HfO2/SiO2 (Al-doped) on Si(001), O atom (bonded to 1 Si at 1.59 Å and 1 Hf at 1.95 Å with an angle of 122°; 1.0 Å into the amorphous HfO2 from the SiO2/HfO2 interface nearest the channel's lower face) in a stack / HSE06 hybrid DFT (remark: one small model of the interface) / ground-state intrinsic atomic orbital (IAO) charge on the oxygen atom -0.83 e
Al2O3 on cation-terminated In0.5Ga0.5As(001), O atom (bonded to 2 Al at 1.72 to 1.74 Å with an angle of 149°; 1.6 Å from the defect's centre; 5.1 Å into the amorphous Al2O3 from the interface) at an O vacancy (charge +2; 4.5 Å into the amorphous Al2O3 from the interface) in a stack / HSE06 hybrid DFT (remark: one small model of the interface; the alloy is an ordered stand-in) / ground-state intrinsic atomic orbital (IAO) charge on the oxygen atom -0.92 e
a-Al2O3/a-InGaZn4O7 stack, O atom (bonded to 2 Al at 1.75 to 1.84 Å and 1 In at 2.23 Å; 1.3 Å into the amorphous Al2O3 from the interface) in a stack / HSE06 hybrid DFT (remark: one small model of the interface) / ground-state intrinsic atomic orbital (IAO) charge on the oxygen atom -0.89 e
SiO2 on (110)-oriented Si, O atom (bonded to 2 Si at 1.61 to 1.62 Å with an angle of 153°; 2.5 Å from the defect's centre; 4.9 Å into the amorphous SiO2 from the interface) at an O vacancy (charge 0; 5.5 Å into the amorphous SiO2 from the interface) in a stack / HSE06 hybrid DFT (remark: one small model of the interface) / ground-state intrinsic atomic orbital (IAO) charge on the oxygen atom -0.92 e
a-Al2O3/a-InGaZnO4 stack, O atom (bonded to 2 Al at 1.70 to 1.77 Å with an angle of 133°; 2.2 Å from the defect's centre; 2.2 Å into the amorphous Al2O3 from the interface) at an O vacancy (charge 0; 0.4 Å into the amorphous Al2O3 from the interface) in a stack / HSE06 hybrid DFT (remark: one small model of the interface; includes a wider rearrangement of the stack) / ground-state intrinsic atomic orbital (IAO) charge on the oxygen atom -0.92 e
a-Al2O3/a-Si3N4 stack, O atom (bonded to 3 Al at 1.77 to 1.89 Å; 4.1 Å into the amorphous Al2O3 from the interface) in a stack / HSE06 hybrid DFT (remark: one small model of the interface) / ground-state intrinsic atomic orbital (IAO) charge on the oxygen atom -0.89 e
interface model of monoclinic HfO2(001) on a-SiO2, O atom (bonded to 2 Hf at 2.03 to 2.07 Å and 1 La at 2.27 Å; bonded to the added La; 2.0 Å into the monoclinic HfO2 from the interface) at an O vacancy with 2 La in place of 2 Hf beside it (charge -2; 1.0 Å into the monoclinic HfO2 from the interface) in a stack / HSE06 hybrid DFT (remark: one small model of the interface; includes a wider rearrangement of the stack) / ground-state intrinsic atomic orbital (IAO) charge on the oxygen atom -0.72 e
amorphous ZrO2 on amorphous Al2O3, O atom (bonded to 3 Al at 1.77 to 1.80 Å; 4.7 Å from the defect's centre; 3.4 Å into the amorphous Al2O3 from the interface) at an O vacancy (charge 0; 5.2 Å into the amorphous Al2O3 from the interface) in a stack / HSE06 hybrid DFT (remark: one small model of the interface) / ground-state intrinsic atomic orbital (IAO) charge on the oxygen atom -0.91 e